With PET-OMAD-S (machine-learned potential), we obtain for Zr4NbN4 in I4/m a lowest optical phonon frequency at Γ (imaginary shown as negative) of 117.7 cm-1.